When the (11-20) surface of FePt2Ni4 in R-3m (6.6 Å film) is calculated with DFT (PBE), the surface energy γ is 1.9 J/m2.